Simulation summary

crystal & symmetry & case & theory & migration energy E$_m$ of Ag_i along the easiest route [eV] \\
\hline
La$_3$In$_5$O$_{12}$ & Ia$\bar{3}$d, cubic & ion: Ag, by: interstitial, directions: 1 & r²SCAN (on a learned potential's structures, which DFT didn't relax again where its forces were small, with any size correction from that potential's own relaxations) & 0.463 \\